Calculated properties

At the a mean-field microkinetic model on r²SCAN+rVV10//rev-vdW-DF2 (worse than guessing on published processes) level, thermal ALD of Ir on Ir(111) from IrH(CO)4, then O2, then NH3 (doses: 10 Pa for 2 s then 100 Pa for 10 s then 100 Pa for 10 s, with 5 s purges) (remark: this model missed its lab check; the model has no sink for the precursor's carbon, so any that stays limits growth; self-limited growth) shows a net Ir loading per cycle at T = 100 °C of 4.2 atoms/nm².

According to hybrid DFT (HSE06), the complex formed by the O vacancy and O-site C (V_O–C_O) in beta-gallium oxide (global-minimum configuration found for each charge state) (remark: not checked against measurements) has an algebraically smallest eigenvalue of Pij, the elastic dipole tensor, in the 0 charge state (positive if the crystal expands) of 10.0 eV, an intermediate eigenvalue of the elastic dipole tensor in charge state 0 (positive for lattice expansion) of 10.5 eV and a maximum eigenvalue of the elastic dipole tensor Pij for q = 0 (positive = expansive) of 13.7 eV.

According to rev-vdW-DF2 with HSE06 band edges, In-site Sr (Sr_In) in cubic indium arsenide in F-43m, cubic (chemical potentials referenced to the elemental phases) (remark: not checked against measurements) has a formation energy for EF in the middle of the band gap of 0.08 eV and an equilibrium charge state for a mid-gap Fermi level of 0.00 e.

According to BEEF-vdW + harmonic transition-state theory on rescaled rev-vdW-DF2 geometries and vibrations, B diffusion into the Pt(111) surface (boron coverage 2.1 nm⁻², from the most favorable site on the surface to the most favorable one at most 2.15 Å beneath it) (remark: not checked against measurements) has a log₁₀(k/s⁻¹) at 200 °C of 13.0, a log₁₀(k/s⁻¹) at 300 °C of 13.1 and a log₁₀(k/s⁻¹) at 400 °C of 13.1.